{"compound": "Pr6Fe13Bi", "space_group": "I4/mcm, no. 140", "method": "r2SCAN meta-GGA", "avg. Bader vol. (Pr) [Å^3]": 25.9, "avg. Bader vol. (Fe) [Å^3]": 15.4, "avg. Bader vol. (Bi) [Å^3]": 43.2}
{"compound": "LaMgPtAl", "space_group": "Cmc21, no. 36", "method": "r2SCAN meta-GGA", "C11 [GPa]": 138, "C12 [GPa]": 57.8, "C13 [GPa]": 66.0, "C22 [GPa]": 112, "C23 [GPa]": 45.8, "C33 [GPa]": 106}
{"compound": "Mg3Cu4Al7", "space_group": "C2/m, no. 12", "method": "r2SCAN meta-GGA", "C46 [GPa]": 4.2}
{"compound": "MgNi2O3", "space_group": "P-3m1, no. 164", "method": "r²SCAN+U shifted to the HSE06 gap", "photon energy at which the direct absorption coefficient reaches 1 μm⁻¹ [eV]": 5.13, "theoretical optical absorption onset relative to Eg [eV]": 0.12, "photon energy at which the direct absorption coefficient reaches 10 μm⁻¹ [eV]": 5.32, "direct-transition absorption coefficient α(589 nm) [per μm]": 0.00, "photovoltaic efficiency limit of a 0.5 μm film from direct optical transitions [%]": 0.0}
{"compound": "Ca3PuN4", "space_group": "C2/m, no. 12", "method": "r2SCAN meta-GGA", "avg. Bader vol. (Ca) [Å^3]": 12.1, "avg. Bader vol. (Pu) [Å^3]": 16.0, "avg. Bader vol. (N) [Å^3]": 16.1}
{"compound": "MnNi2AuN", "space_group": "P4/mmm, no. 123", "method": "r2SCAN meta-GGA", "resistivity–mean free path product along the worst axis [×10⁻¹⁶ Ω m²]": 35.2}
{"compound": "Rb2Cd2PoO6", "space_group": "C2/m, no. 12", "method": "r²SCAN shifted to the HSE06 gap", "refractive index (589 nm, nearly ⊥ ab plane)": 1.90, "real part of the refractive index at 589 nm with the electric field 5° off the a axis": 1.98, "nb(589 nm)": 1.99}
{"compound": "CoNi2Pt", "space_group": "I4/mmm", "method": "r2SCAN meta-GGA", "avg. Bader vol. (Co) [Å^3]": 10.1, "avg. Bader vol. (Ni) [Å^3]": 10.4, "avg. Bader vol. (Pt) [Å^3]": 16.8}
{"compound": "FrCoCl3", "space_group": "P63/mmc", "method": "r²SCAN+U+rVV10", "Co 3d electron count per atom (filled states)": 7.2, "VBM-referenced center of mass of the occupied Co 3d partial DOS [eV]": -2.94, "Cl 3p electron count per atom (filled states)": 5.7, "VBM-referenced center of mass of the occupied Cl 3p partial DOS [eV]": -1.79}
{"compound": "PmRhTeO6", "space_group": "P-31c, no. 163", "method": "HSE06 hybrid DFT", "remark": "4f levels left out", "theoretical Eg^dir [eV]": 4.15, "bandgap calculated with spin–orbit coupling (SOC) [eV]": 4.00, "theoretical minimum vertical band gap in the presence of SOC [eV]": 4.12}
{"compound": "Cu7GaSi2", "space_group": "I4/mmm, no. 139", "method": "r2SCAN meta-GGA", "resistivity–mean free path product along the worst axis [×10⁻¹⁶ Ω m²]": 21.1}
{"compound": "Ho2AlSi2", "space_group": "Immm", "method": "r2SCAN meta-GGA", "average QTAIM charge of Ho [e]": 1.41, "average QTAIM charge of Al [e]": 0.79, "average QTAIM charge of Si [e]": -1.80}
{"compound": "K3Sc2VSe6", "space_group": "C2/m, no. 12", "method": "r²SCAN+rVV10", "K 3p electron count per atom (filled states)": 6.0, "VBM-referenced center of mass of the occupied K 3p partial DOS [eV]": -13.76, "Sc 3d electron count per atom (filled states)": 1.6, "V 3d electron count per atom (filled states)": 3.5, "VBM-referenced center of mass of the occupied V 3d partial DOS [eV]": -1.37, "Se 4p electron count per atom (filled states)": 4.9}
{"compound": "InZrSe2", "space_group": "P-3m1, no. 164", "method": "r²SCAN+rVV10", "avg. Bader vol. (In) [Å^3]": 28.3, "avg. Bader vol. (Zr) [Å^3]": 13.8, "avg. Bader vol. (Se) [Å^3]": 28.9}
{"compound": "Fe3Ni6Rh", "space_group": "P21/m", "method": "r2SCAN meta-GGA", "Rh atomic magnetic moment μ(Rh) [μB]": 0.84}
{"compound": "MnZn2", "space_group": "I4/mmm, no. 139", "method": "r2SCAN meta-GGA", "optical absorption per unit volume of a small spherical particle in water between 400 and 700 nm [μm²/μm³]": 19, "optical absorption per unit volume of a small spherical particle in water between 700 and 1350 nm [μm²/μm³]": 5.5}
{"compound": "La(CN2)Br", "space_group": "P21/m, no. 11", "method": "r2SCAN meta-GGA", "hole effective mass at 4° from the a axis [m_0]": 2.7, "mh* (∥ b) [m_0]": 6.9, "hole effective mass at 4° from the c* axis [m_0]": 27}
{"compound": "VNi6Ge", "space_group": "P4/mmm, no. 123", "method": "r2SCAN meta-GGA", "resistivity–mean free path product along the worst axis [×10⁻¹⁶ Ω m²]": 19.7, "transport spin polarization [%]": 17}
{"compound": "Ti2RuB2", "space_group": "P4/mbm, no. 127", "method": "r2SCAN meta-GGA", "remark": "metallic, and in good metals electrons carry most of the heat", "Pugh ratio (K/G)": 1.27, "longitudinal acoustic velocity [km/s]": 8.81, "transverse sound velocity [km/s]": 5.46, "average sound velocity [km/s]": 6.02, "ΘD [K]": 809, "minimum lattice thermal conductivity [W m-1 K-1]": 2.2}
{"compound": "AsOF", "space_group": "Cc, no. 9", "method": "GW (G₀W₀@r²SCAN)", "theoretical Eg^dir [eV]": 7.15, "quasiparticle renormalization factor Z at the VBM": 0.80, "Z(CBM)": 0.83, "bandgap calculated with spin–orbit coupling (SOC) [eV]": 7.05, "theoretical minimum vertical band gap in the presence of SOC [eV]": 7.10}
{"compound": "Fr2RbLuF6", "space_group": "Fm-3m, no. 225", "method": "r²SCAN shifted to the HSE06 gap", "long-wavelength limit of the optical refractive index n∞": 1.49, "electronic part of the relative permittivity (εel)": 2.23, "n(589 nm)": 1.50, "constringence": 99, "photon energy at which the direct absorption coefficient reaches 1 μm⁻¹ [eV]": 8.20, "theoretical optical absorption onset relative to Eg [eV]": 0.43}
{"compound": "RbAgI3", "space_group": "Cmc21, no. 36", "method": "r²SCAN+rVV10", "Rb 4p electron count per atom (filled states)": 6.0, "barycentre of the filled part of the Rb 4p band referenced to the Fermi energy [eV]": -10.98, "Ag 4d electron count per atom (filled states)": 9.9, "barycentre of the filled part of the Ag 4d band referenced to the Fermi energy [eV]": -3.34, "I 5p electron count per atom (filled states)": 5.4, "barycentre of the filled part of the I 5p band referenced to the Fermi energy [eV]": -2.31}
{"compound": "Pd2Pt3Sb2", "space_group": "C2/m, no. 12", "method": "r2SCAN meta-GGA", "Pd 4d electron count per atom (filled states)": 9.4, "barycentre of the filled part of the Pd 4d band referenced to the Fermi energy [eV]": -2.89, "Pt 5d electron count per atom (filled states)": 9.1, "barycentre of the filled part of the Pt 5d band referenced to the Fermi energy [eV]": -3.35, "Sb 5s electron count per atom (filled states)": 1.6, "barycentre of the filled part of the Sb 5s band referenced to the Fermi energy [eV]": -10.27}
{"compound": "Y3Pd2Pt", "space_group": "P21/m", "method": "r2SCAN meta-GGA", "theoretical bandgap [eV]": 0.00}
{"compound": "HoNi4Cd", "space_group": "F-43m, no. 216", "method": "r2SCAN meta-GGA", "incompressibility K [GPa]": 147}
{"compound": "Ag2MnV2Se6", "space_group": "C2/m, no. 12", "method": "r2SCAN meta-GGA", "bare plasma frequency ωpl [eV]": 0.32, "rms band velocity at the Fermi level [×10⁵ m/s]": 1.16, "product of electrical resistivity ρ and carrier mean free path λ [×10⁻¹⁶ Ω m²]": 599, "minimum unscreened plasma frequency [eV]": 0.25, "largest intraband plasma frequency [eV]": 0.37, "product of resistivity and electron mean free path along the most favourable axis [×10⁻¹⁶ Ω m²]": 419}
{"compound": "Rb2CdNpO6", "space_group": "Fm-3m", "method": "r2SCAN meta-GGA", "first-neighbor distance r(Np–O) [Å]": 1.99, "first-neighbor distance r(Cd–O) [Å]": 2.29, "first-neighbor distance r(Rb–O) [Å]": 3.03}
{"compound": "Ba2CdTeO6", "space_group": "R-3, no. 148", "method": "r2SCAN meta-GGA", "electron density-of-states effective mass [m_0]": 0.28, "Nc at 300 K [per cm³]": 3.7e+18, "energy difference between the first and second conduction bands [eV]": 3.62, "hole effective mass mh* [m_0]": 2.7, "hole DOS effective mass [m_0]": 8.7, "effective valence band density of states (300 K) [per cm³]": 6.5e+20}
{"compound": "MgRuNbO6", "space_group": "P42nm", "method": "r2SCAN meta-GGA", "formation energy per atom [eV atom⁻¹]": -2.22}
{"compound": "C14H20N2NaO2P", "space_group": "Cc, no. 9", "method": "r²SCAN+rVV10", "C44 [GPa]": 5.2, "C55 [GPa]": 3.7, "C66 [GPa]": 5.4, "C15 [GPa]": 0.2, "C25 [GPa]": 2.1, "C35 [GPa]": 0.3}
{"compound": "C24H36F3NO2", "space_group": "P1, no. 1", "method": "r²SCAN+rVV10", "C24 [GPa]": -2.0, "C25 [GPa]": 0.5, "C26 [GPa]": -1.3, "C34 [GPa]": -1.2, "C35 [GPa]": -3.7, "C36 [GPa]": 1.5}
{"compound": "ScHf2AgN", "space_group": "P4/mmm, no. 123", "method": "r2SCAN meta-GGA", "V/N [A^3/atom]": 17.0}